First-principles data

At the DFT (PBE) level, the ordered InP0.8As0.2 (100) surface (space group Imm2) (8.5 Å thin film) shows a theoretical minimum direct energy gap of 1.133 eV. At the DFT (PBE) level, the SnCdSb2 (11-20) surface (space group R3m) (4.6 Å thin film) shows a theoretical minimum direct energy gap of 0.829 eV.